Computed values

At the PBEsol + defect scattering theory level, a Ti-on-Al antisite in TiAl₂ (Cmmm) (the 2d Al site, with the a axis shorter than b) (remark: not checked against measurements; it's magnetic in only some functionals) shows a direction-averaged residual resistivity per atomic percent in the dilute limit of 26.6 μΩ cm per at.%.
According to r²SCAN+rVV10, the reaction Zr* + 4 F* + 2 H2(g) → Zr vacancy + ZrH2F2(g) + 2 HF(g) at a top Zr atom (originally bonded to 6 F) on β-ZrF₄ (100) facet (1.54 nm² cell) (remark: this method missed its lab check on which materials etch) has an overall reaction energy per removed atom of 8.08 eV.
According to binary-encounter-Bethe (BEB) theory on Hartree-Fock orbitals with an ωB97M-V threshold, gaseous PtBr2(CO)2 (name: dibromodicarbonylplatinum) (remark: not checked against measurements; Hartree-Fock's electronic state may differ from DFT's) has a total electron ionization cross section at 70 eV of 17.7 Å², a total electron ionization cross section at 100 eV of 17.3 Å², a total electron ionization cross section at 200 eV of 13.9 Å², a total electron ionization cross section at 500 eV of 8.26 Å² and a total electron ionization cross section at 1000 eV of 5.04 Å².
At the HSE level, La-doped tetragonal (P42/nmc) Hf₀.₇₅Zr₀.₂₅O₂ with La on 12.5% of cation sites and compensating vacancies on 3.12% of O sites (stress-free, one quasi-random Hf21Zr7La4O62 cell) (remark: the same calculation in r2SCAN+rVV10 missed its lab check; the tetragonal cell is distorted, and is tetragonal only on average; nearer to cubic than to tetragonal) shows a direction-averaged clamped-strain static permittivity of 32.3, a lowest principal static dielectric constant at constant strain of 27.8, an intermediate principal clamped static permittivity ε^S of 28.3 and a highest principal component of the static clamped-strain permittivity of 40.8.
At the r²SCAN level, an O atom (bonded to 1 In and 2 Zn; 3.71 Å from the defect) at an O vacancy (charge 0; the missing O was bonded to 1 In and 3 Zn; nearest metals Zn at 1.5 Å, Zn at 1.6 Å, In at 2.0 Å, Zn at 3.1 Å and Ga at 3.6 Å) in a-InGaZnO (In:Ga:Zn = 2:1:2) (remark: such values missed their lab check; a learned potential made the glass) shows a ¹⁷O quadrupolar coupling constant C_Q of 5.17 MHz and an electric-field-gradient (EFG) asymmetry η of 0.72.
According to r²SCAN ΔSCF on r²SCAN+rVV10 geometries, a surface Co atom (bonded to H and 9 Co; level with the adsorbate-free surface's top heavy atom; one of 4 alike) beside reacted CoCp2 (split into C10H8Co (on Co) and 2 × H (on Co)) on bare Co(0001) (coverage 1.19 per nm²) (remark: its lab check passed, but had no case like this; other products may be lower; about the mean of a spin-split line) has a ΔE_B(Co 2p3/2) relative to the substrate line of -0.06 eV, an initial-state Co 2p3/2 chemical shift referenced to the substrate signal of -0.06 eV and a final-state term of ΔE_B(Co 2p3/2) relative to the substrate peak of 0.00 eV.
According to rev-vdW-DF2, an ordered monolayer of the thiol C11H24S (R-SH → RS* + H*, R = undecyl, H* on a surface anion) on bare (101) surface of anatase TiO₂ (3.45 molecules per nm², 2 per cell) (remark: this kind of calculation missed its lab check; such tilts were far too large; protons moved, so the layer isn't quite the equation's product) has an average angle between the molecular tails and the surface normal of 52.5 °.
According to rev-vdW-DF2 on r²SCAN+rVV10 geometries, one Ar atom in Si₃₀B₈O₇₂ model of borosilicate glass with four B for every 15 Si (at one cell's lowest site, centred 3.02 Å from the nearest atom of the undisturbed glass, closest contact Ar to O 3.20 Å) (remark: not checked against measurements; the glass is a bond-switching model) has a solution energy (relative to the free gas, negative if bound) of -0.21 eV.
According to r²SCAN ΔSCF on r²SCAN+rVV10 geometries, a surface Ga atom (bonded to 4 O, and to C of the adsorbate; 1.6 Å below the adsorbate-free surface's top heavy atom) beside intact adsorbed (3-dimethylaminopropyl)dimethylindium on bare a-InGaZnO₄ (coverage 0.86 per nm²) (remark: its lab check passed, but had no case like this; one small patch, and a learned potential made the glass; partly dissociated, with a bond stretched by over 18%; its calibration, in a metal, may not carry over; at best metastable, as a reacted form is lower) has a Ga 2p3/2 BE (vs. E_vac of the adsorbate-free surface, one-point calibration to experiment) of 1122.52 eV.
According to transition-state theory on HSE06-D3(BJ)//r²SCAN+rVV10 with a ωB97M-V cluster correction, the reaction O-MoCl4* + N2H4 → O-MoCl3(NHNH2)* + HCl (co-reactant's ligand exchange; following O-H* + MoCl5 → O-MoCl4* + HCl; the grafted Mo is bonded to one O of the surface) on α-cristobalite SiO₂(101) surface with a single-silanol density of 4.9 nm⁻² (1.63 nm² cell) (remark: r2SCAN+rVV10 missed its lab check on barriers; a lower path may exist) has a log rate (base 10, s⁻¹ per free site) with the gas at 1 Torr as the initial state, at 400 °C of 0.5, a log10(k/s⁻¹) from the adsorbed state at 100 °C of -7.4, a log10(k/s⁻¹) from the adsorbed state at 200 °C of -3.2, a log10(k/s⁻¹) from the adsorbed state at 300 °C of -0.5 and a log10(k/s⁻¹) from the adsorbed state at 400 °C of 1.4.
According to rev-vdW-DF2 with HSE06 band edges, interstitial Cu in hexagonal germanium(IV) oxide (with the pure elements as reservoirs) (remark: a lower state may be missing; not checked against measurements) has a formation energy with the Fermi level at midgap of 0.33 eV and an equilibrium charge state for a mid-gap Fermi level of 1 e.
According to r²SCAN+rVV10, the reaction Si-O + H2O → Si-OH + H-O of one molecule with one Si-O bond in amorphous SiOCN with 11 at.% H (Si₄₀O₄₀N₁₈C₁₀H₁₄ model) (at one 1.65 Å bond picked for a low transition state, with the attacked Si bonded to 2 O and 2 N, and the leaving O to 2 Si at an angle of 134° to the bond, in the product) (remark: the glass is a bond-switching model) has a net atomic charge on the attacked Si (Bader) of 3.19 e, a partial charge (Bader) on the leaving O of -1.49 e, an AIM charge on the oxygen atom from the reactant molecule of -1.48 e and a QTAIM charge of the transferred H atom of 0.68 e.
At the r²SCAN ΔSCF on r²SCAN+rVV10 geometries level, a surface O atom (bonded to 3 Hf; 3.9 Å below the adsorbate-free surface's top heavy atom) beside reacted Si(nPr)Cl3 (split into C3H7Cl2Si (on O) and Cl (on Hf)) on amorphous HfO2 with 6.7 OH per nm² (coverage 0.84 per nm²) (remark: its lab check passed, but had no case like this; one small patch, and a learned potential made the glass; other products may be lower) shows an O 1s BE (vs. E_vac of the adsorbate-free surface, one-point calibration to experiment) of 534.16 eV, a ΔE_B(O 1s) relative to the substrate line of -0.18 eV, an initial-state O 1s chemical shift referenced to the substrate signal of -0.26 eV and a final-state term of ΔE_B(O 1s) relative to the substrate peak of 0.08 eV.
According to B2GP-PLYP-D3(BJ)//ωB97X-D3(BJ), the SiFCl₂ + Br⁺ + 2e⁻ channel in the electron ionization of gas-phase SiFCl₂Br (remark: not checked against measurements) has a thermochemical threshold at 0 K of 15.65 eV.
According to r²SCAN+SOC, BaSi (Cmcm) (r2SCAN structure, axes c < a < b) has a Sharvin conductance per unit area through the (001) plane of 0.147 ×10¹⁵ S/m², a Sharvin conductance per unit area through the (100) plane of 0.0779 ×10¹⁵ S/m², a Sharvin conductance per unit area through the (010) plane of 0.0563 ×10¹⁵ S/m², a Sharvin conductance per unit area through the (110) plane of 0.0801 ×10¹⁵ S/m², a Sharvin conductance per unit area through the (101) plane of 0.126 ×10¹⁵ S/m² and a Sharvin conductance per unit area through the (011) plane of 0.141 ×10¹⁵ S/m².
According to LDA, Sr-doped tetragonal (P42/nmc) HfO₂ with Sr on 6.25% of cation sites and compensating vacancies on 3.12% of O sites (clamped to the polar phase's (111) plane at 0% biaxial strain, in its own lowest orientation, one quasi-random Hf30Sr2O62 cell) (remark: not checked against measurements; the tetragonal cell is distorted, and is tetragonal only on average) has a smallest pseudocubic lattice constant of 5.053 Å, an intermediate pseudocubic lattice constant of 5.075 Å and a longest edge of the pseudocubic cell of 5.103 Å.
At the rev-vdW-DF2 level, BCl₃(a) → BCl₂(a) + Cl(a) on the Mo(321) surface with a preadsorbed boron density of 23.4 atoms/nm² (1.11 nm² cell) (remark: this method missed its lab check on clean surfaces' barriers; the surface itself rearranges; the layer rearranges into a lower form than its reference; the layer has a lower arrangement that the search missed; the saddle has no imaginary mode on a rigid slab; counts from the reactant's rearranged layer) shows a reverse reaction barrier with respect to separately adsorbed products of 0.33 eV.
At the ωB97M-V/C-PCM//B3LYP-D4 with no outer waters level, the aqueous complexation reaction Co(H₃SiO₄)(H₂O)₅⁺ + H₃SiO₄⁻ = Co(H₃SiO₄)₂(H₂O)₄⁰ + H₂O (ligand, in any protonation state: silicate) (remark: the same calculation in ωB97M-V/SMD missed its lab check) shows a log10 of the stability constant at 25 °C of 12.1.
According to transition-state theory on rev-vdW-DF2//r²SCAN+rVV10, bis(cyclopentadienyl)dimethylhafnium adsorbed on a full inhibitor layer of (dimethylamino)trimethylsilane (bound by SiMe3(NMe2) → SiC5H14N* + ½ H2; 2.0 per nm²) on clean W(110) (1.48 nm² cell, gas at 10 Pa) (remark: not checked against measurements; with estimated vibrations) has a log10 θ_eq of the intact molecule at 250 °C, neglecting reactions of -9.3.
At the HISS level, oxygen interstitial defect in a-In-Zn-O, In/Zn = 1/3 (at a site where it rests at charge 0 as a peroxide ion, with O bonded to Zn at 2.12 Å, In at 2.16 Å, and O bonded to Zn at 1.99 Å, Zn at 2.04 Å, Zn at 2.13 Å) (remark: a learned potential made the glass; not checked against measurements, and a related check on crystals missed; one site in one model) shows a transition level (0/-2) below E_c of 1.01 eV and a transition level (0/-2) above E_v of 1.95 eV.
According to r²SCAN, an O atom (neighbours Zn at 1.96 Å (which has 4 O), Zn at 2.08 Å (4 O), In at 2.19 Å (6 O), In at 2.30 Å (4 O); 3.78 Å from the defect) at an O vacancy (charge +1; the missing O was bonded to 1 In and 2 Zn; nearest metals Zn at 1.8 Å, In at 2.0 Å, Zn at 2.3 Å, Zn at 3.4 Å and Zn at 3.5 Å) in a-InZnO (In:Zn = 1:1) (remark: a learned potential made the glass; this form is never the stable one in HSE06) has a s-like net spin within the atom's PAW radius of 0.004 electrons and a p-projected spin density integrated over the atomic PAW sphere of 0.052 electrons.
At the ωB97M-V//ωB97X-D3(BJ) level, gaseous PH(iPr) (name: hydrido(isopropyl)phosphorus) (remark: not checked against measurements) shows a vertical ionization energy of 8.47 eV, an adiabatic ionization energy (rearranged cation) of 7.65 eV, a vertical electron affinity EA_v of 0.96 eV, an adiabatic EA of 1.05 eV and a VDE (anion) of 1.05 eV.
At the r²SCAN level, diffusion of the Al vacancy along the coincidence interface of RuAl(110) with Ti-terminated TiN(111) (matched at 13:21 surface cells, rotated by 11.3°, TiN strained by 1.7% and -1.2%) (remark: this method missed its lab check; an idealized interface) shows a migration barrier E_m, [001] direction of 2.69 eV and a migration barrier E_m, [1-10] direction of 2.69 eV.
According to BEEF-vdW on rev-vdW-DF2 geometries, an ordered monolayer of the phosphonic acid C11H26NO3P (R-PO(OH)2 → RPO3H* + ½ H2, R = 11-aminoundecyl) on clean Cu(111) (5.21 molecules per nm², 2 per cell) (remark: not checked against measurements) has a reaction energy per molecule relative to the uncoated surface and gas-phase molecules (negative = favorable) of -1.39 eV and a WF of the uncoated surface of 4.99 eV.